Q: What does OFR2 give for a (001) slab of cubic As1 Rh1 Te1 (space group #198) (12.3 Å film)?
A: The ionization energy is 4.78 eV.

Q: What does TM give for a (110) slab of monoclinic At4 Ba4 Pb1 (space group #12) (9.6 Å film)?
A: The ionization energy is 3.04 eV.

Q: What does HSE12s give for the (110) surface of CsO (space group Cmce) (8.0 Å film)?
A: The ionization energy is 2.76 eV.

Task: estimate the DFT-LDA result for a (100) slab of tetragonal ordered Ga0.8Al0.2Sb (space group #119) (8.7 Å film).
Answer: ionization energy 4.75 eV

Task: estimate the HSE12s+SOC result for a two-dimensional (2D) nanosheet of monoclinic Ga3 In5 Se6 Te2 (space group #8) (2 layers) (remark: doubtful).
Answer: ionization energy 5.89 eV

Task: estimate the AM05 result for a (010) slab of monoclinic N2 Te3 Y4 (space group #12) (6.1 Å film).
Answer: ionization energy 3.58 eV

Q: What does HSE06+D3 give for a two-dimensional (2D) nanosheet of trigonal I6 Li2 Pd1 (space group #162) (2 layers)?
A: The ionization energy is 6.64 eV.

Task: estimate the PBEsol+D3 result for a two-dimensional (2D) nanosheet of monoclinic Bi2 In2 Sb2 Te9 (space group #8) (1 layer).
Answer: ionization energy 4.92 eV

Task: estimate the rev-vdW-DF2 result for a two-dimensional (2D) nanosheet of trigonal Bi2 Pb2 S5 (space group #164) (2 layers).
Answer: ionization energy 6.22 eV

Task: estimate the DFT (PBEsol) result for the (100) surface of TeSe5 (space group C2) (15.8 Å film).
Answer: ionization energy 5.49 eV

Task: estimate the PBEsol+D3(BJ) result for a (11-20) slab of rhombohedral As1 Ga4 In1 P4 (space group #160) (7.9 Å film).
Answer: ionization energy 5.22 eV

Task: estimate the optB88-vdW result for a (001) slab of orthorhombic ordered Sn0.25Ge0.75 (space group #63) (6.3 Å film, hydrogen-capped).
Answer: ionization energy 4.82 eV

Task: estimate the DFT (PBEsol) result for a (010) slab of monoclinic Hg2 Mg1 Se1 Te2 (space group #8) (6.8 Å film).
Answer: ionization energy 5.29 eV

Task: estimate the r²SCAN+rVV10 result for a sheet of HPbOI (space group C2/m) (1 layer).
Answer: ionization energy 5.96 eV

Task: estimate the DFT (PBEsol) result for the (010) surface of Ba3WO6 (space group C2/m) (12.1 Å film).
Answer: ionization energy 4.76 eV

Q: What does r²SCAN+D3(BJ)-ATM give for a (110) slab of monoclinic Cu2 S3 Zr1 (space group #12) (10.9 Å film)?
A: The ionization energy is 5.54 eV.